Calculated properties

Task: estimate the DFT-PBEsol result for CaZn3SeTe3 in No. 160 (under biaxial strain of +1.6% in the (0001) plane) (remark: doubtful).
Answer: one-third of the trace of the high-frequency dielectric tensor 7.568 and orientationally averaged refractive index in the long-wavelength limit 2.751